DFT results

formula, symmetry, theory, formation energy per atom [eV/atom]
triclinic Cu11Y6O24, "P-1, No. 2", r2SCAN+U, -1.9